Calculated properties

| crystal | symmetry | case | theory | remark | formation energy E_f [eV] |
|---|---|---|---|---|---|
| gallium monoselenide (GaSe) | - | V_Ga (q = 0) defect in a sheet, 36-atom cell, Ga-rich | DFT-r2SCAN | - | 3.2 |
| Ga6PAs5 | P-4m2 | neutral Ga vacancy (site 3 of 3), 24-atom cell, from the pure elements | MACE-MPA-0 (machine-learned potential) | - | 3.0 |
| BGaLaNi3 | P-31m | V_La (q = 0) defect (next to 6 B, 2 La and 12 Ni), 36-atom cell, from the pure elements | BEEF-vdW | doubtful: it includes the strain energy of another functional's geometry | 1.3 |
| AlGaTi | I41/amd | Ti_Ga (q = 0) defect, 24-atom cell, from the pure elements | DFT-HSE06 | doubtful: it includes the strain energy of another functional's geometry | 0.4 |